Q: What does r2SCAN give for GaCu5Sc6 [Cmmm]?
A: The volume-normalised absorption cross-section of a small spherical particle in water over 400–700 nm is 22 μm²/μm³ and the volume-normalised absorption cross-section of a small spherical particle in water over 700–1350 nm is 10 μm²/μm³.